With r2SCAN+rVV10 shifted to the HSE06 gap, we obtain for KNaYCl5 (No. 15) a refractive index n_c at 589 nm of 1.63, a refractive index n along [010] at λ = 589 nm of 1.65 and a refractive index n at 589 nm for polarisation normal to (100) of 1.65.